Calculated properties

amorphous SiO2 with a surface OH density of 4.1 nm⁻², C atom (in C3H8ClOSi; bonded to 2 H, C and Si) of the adsorbed product of the step O-Si(nPr)Cl2* + H2O → O-Si(nPr)Cl(OH)* + HCl (earlier: Si(nPr)Cl3 binds at O-H and loses Cl as HCl), coverage 0.69 per nm² by HSE06 ΔSCF on r2SCAN+rVV10 geometries (remark: not checked against measurements; one small patch, and a learned potential made the glass; the surface is metastable, as it has a lower form; the product may have lower forms) -> core-level C 1s binding-energy shift (relative to C bonded to 2 H, C and Si in gaseous Si(nPr)Cl3) -0.62 eV